Computed values

Mg2HgZn2Te5(11-20) slab (space group #160), 6.8 Å slab by PET-OMat-S (machine-learned potential) -> specific surface energy 0.2 J m-2
NiZrP2(100) slab (space group #129), 7.2 Å slab by PBE -> specific surface energy 1.6 J m-2
CsCl-type LaZn(110) slab (space group #221), 13.3 Å slab by PW91 (remark: doubtful: it includes the strain energy of another functional's geometry) -> specific surface energy 0.8 J m-2
InBP2(11-20) slab (space group #160), 3.7 Å slab by PW91 (remark: doubtful: it includes the strain energy of another functional's geometry) -> specific surface energy 0.1 J m-2
D019 yttrium trialuminide(0001) slab (space group #194), 6.8 Å slab by r²SCAN (remark: doubtful: it includes the strain energy of another functional's geometry) -> specific surface energy 1.3 J m-2
hcp Co (space group P63/mmc), (10-10) surface, 13.0 Å film by EAM (force field) -> specific surface energy 2.4 J m-2 [lab value: Co (β (HCP), P63/mmc): mean surface energy 2.1 J/m²]
ZrNiSi2(100) slab (space group #31), 7.7 Å slab by PBE (remark: doubtful: it includes the strain energy of another functional's geometry) -> specific surface energy 1.3 J m-2
W4BO(100) slab (space group #119), 8.7 Å slab by RPBE (remark: doubtful: it includes the strain energy of another functional's geometry) -> specific surface energy 1.8 J m-2